Simulation summary

When InAu2Bi (space group P-1, no. 2) is calculated with LDA (remark: doubtful: it includes the strain energy of another functional's geometry), the energy relative to the Pmmn order is -1.024 meV/atom.
We ran HSE06 on Pt2GeSn (space group Fdd2, no. 43) (remark: doubtful: it includes the strain energy of another functional's geometry) and found that its energy relative to the Pmmn order is 9.923 meV/atom.
We ran SevenNet-l3i5 (machine-learned potential) on Sc2GeSe (space group Pmmm, no. 47) and found that its energy relative to the Pmmn order is 3.103 meV/atom.
When Nb4MnRu (space group Amm2) is calculated with AM05 (remark: doubtful: it includes the strain energy of another functional's geometry), the energy relative to the Pmmn order is 2.027 meV/atom.
We ran PBEsol+D3 on RbKC2 (space group Pmm2, no. 25) (remark: doubtful: it includes the strain energy of another functional's geometry) and found that its energy relative to the Pmmn order is 33.75 meV/atom.
When MoNbS4 (space group Pmma, no. 51) is calculated with HSE06+D3(BJ) (remark: doubtful: it includes the strain energy of another functional's geometry), the energy relative to the Pmmn order is 1.512 meV/atom.
When La2AsSe (space group C2/c) is calculated with LDA (remark: doubtful: it includes the strain energy of another functional's geometry), the energy relative to the Pmmn order is -4.009 meV/atom.
When TeSeO4 (space group P-1, no. 2) is calculated with HSE06+D3(BJ) (remark: doubtful: it includes the strain energy of another functional's geometry), the energy relative to the Pmmn order is -34.18 meV/atom.
We ran GAM on NbMoSe4 (space group Pmma, no. 51) (remark: doubtful: it includes the strain energy of another functional's geometry) and found that its energy relative to the Pmmn order is -0.142 meV/atom.
We ran PET-MAD-S 1.6 (machine-learned potential) on Mg2SSe (space group C2/c, no. 15) and found that its energy relative to the Pmmn order is 0.306 meV/atom.